First-principles data

Q: What does PBEsol give for La$_{3}$MnSb$_{5}$ (#193)?
A: The E$_{form}$ is -0.85 eV per atom.